Calculated properties

Task: estimate the DFT-r2SCAN result for Cu₂Be₂O₅ (space group P1, no. 1).
Answer: volume 9.3 Å³/atom

Task: estimate the r2SCAN+U result for Mn₅Fe₂O₈ (space group P1, no. 1).
Answer: energy of formation -1.83 eV/atom

Q: What does DFT-r2SCAN give for ScMo₂N₃ (space group C2/m, no. 12)?
A: The energy of formation is -1.11 eV/atom.

Q: What does PBEsol+DMFT at 600 K with a fixed double counting, paramagnetic give for WMn₃Al₄Si₄ (space group P4/nmm, no. 129) (double counting: fixed, bands: pbesol, kelvin: 600)?
A: The paramagnet's gap by DMFT is 0.0 eV, the mass enhancement by DMFT is 1.03, the electronic heat capacity coefficient γ by DMFT, per formula unit is 3.6 mJ/(mol K²), the lasting local moment by DMFT is 0.07 μB and the largest instantaneous local moment along one axis by DMFT is 1.77 μB.

Q: What does r2SCAN+U, by a search for non-collinear orders give for MnFeScRhO₆ (space group P3m1, no. 156)?
A: The net moment with spins free to turn is 0.33 μB per formula unit.

Task: estimate the DFT-r2SCAN result for ScTi₃O₆ (space group Ia3̄, no. 206).
Answer: density 4.29 g/cm³, energy above competing phases 72 meV/atom, cohesive energy 6.78 eV/atom and states at Fermi level 0.56 per eV per atom

Task: estimate the DFT-r2SCAN result for CaTiC (space group Cmme, no. 67).
Answer: net moment 0.00 μB/atom

Task: estimate the DFT-r2SCAN result for CuGa₂Si₂ (space group P6₃/mmc, no. 194).
Answer: volume 18.5 Å³/atom